Compound, Space group, Case, Method, Remark, Result
hafnium disilicide, Cmcm, "free-standing (001) slab, 0.73 nm thick,, 4-layer slab at 300 K, current in the [11̄0] direction", PBEsol on rescaled r2SCAN geometries, not checked against measurements, width-normalised ballistic conductance for a chemical potential shift of -0.2 eV 4.64 G₀/nm; width-normalised ballistic conductance for a chemical potential shift of -0.1 eV 4.95 G₀/nm; width-normalised ballistic conductance for a chemical potential shift of +0.1 eV 4.38 G₀/nm; width-normalised ballistic conductance for a chemical potential shift of +0.2 eV 4.02 G₀/nm
surface reaction MoF₆(ads) + B(ads) → MoF₅(ads) + BF(ads) on Mo(110) bearing 23.2 preadsorbed B per nm², -, slab cell with a surface area of 1.12 nm², optB88-vdW//rev-vdW-DF2, this method puts whole depositions too far uphill; a ligand has nearly left the adsorbed molecule, reaction energy with each species adsorbed separately -1.53 eV
clean Si(001)-2×1, -, "band of the antisymmetric Si-C stretch of C bonded to four Si (mixed with the rock of SiH3 bonded to C; one mode per cell) at the reacting site after the step SiH4(g) → SiH3* + H* (at the two atoms of one dimer (bare Si and bare C)), 2.4 nm² cell", r2SCAN+rVV10, "not checked against measurements; the structure has an imaginary mode, so may not be a minimum; the product may have lower forms", IR intensity per cell from the dynamic dipole normal to the surface 0.0 km/mol
reaction Rh(C2H4)2(Cp)* → Rh(C2H4)(Cp)* + C2H4* on Rh(211) precovered with 7.9 NH per nm², -, slab cell with a surface area of 1.78 nm², RPBE//rev-vdW-DF2, "the layer rearranges into a higher form than its reference, and a lower one may exist; any barrier to entering the layer is left out", transition-state energy referenced to the vapour-phase reactant 3.00 eV